Computed values

We ran vdW-DF3-opt2 on 1T-TiS2 (space group P-3m1) and found that its ΔE_f is -1.40 eV per atom. When TiS2 (P-3m1) is measured, the formation enthalpy is -407.1 kJ/mol, or -1.406 eV/atom (hexagonal, 298 K). We ran r²SCAN on Rb2Mg(CO3)2 (space group R-3m) and found that its crystal density is 3.63 g/cm³ and its crystal binding energy relative to isolated atoms is 5.25 eV per atom. When Re5RuAlSi3 (space group P4mm) is calculated with r²SCAN, the ΔE_f is -0.33 eV per atom. When GeAs2 (germanium diarsenide) (space group Pmc2_1) is calculated with r²SCAN with independent particles and optB86b-vdW's gap, the ε_∞ (IPA) is 13.89 and the variation of the optical absorption onset with polarisation is 0.31 eV. When TlPbLaF6 (space group P3) is calculated with GGA-PBEsol, the calculated lowest direct bandgap is 3.27 eV. When RbLaAu2Hg2 (space group P-3m1) is calculated with r²SCAN, the crystal density is 9.42 g/cm³, the formation energy with respect to competing phases is 52 meV atom⁻¹, the crystal binding energy relative to isolated atoms is 2.61 eV per atom and the DOS at the Fermi level is 0.68 per eV per atom. When CoRh(BO3)2 (space group R-3) is calculated with r²SCAN, the total magnetic moment per atom is 0.00 μB per atom. When NaCdP (space group P4/nmm) is calculated with HSE, the calculated lowest direct bandgap is 0.92 eV and the crystal density is 4.14 g/cm³. When Sr2NCl (space group R-3m) is calculated with r²SCAN with independent particles and HSE06's gap, the ε_∞ (IPA) is 4.20, the Abbe value is 11.6, the variation of the optical absorption onset with polarisation is 0.02 eV, the maximum theoretical power conversion efficiency (PCE) of a solar absorber layer 500 nm thick is 5.2 % and the α at λ = 589 nm is 0.00 per μm. We ran r²SCAN on Ba8Pt3 (space group R-3) and found that its calculated bandgap is 0.00 eV. When Sc2Br3Cl3 (space group R3) is calculated with HSE, the calculated bandgap is 4.46 eV. We ran r²SCAN on Na2BeSbH (space group R3m) and found that its ΔE_f is -0.29 eV per atom.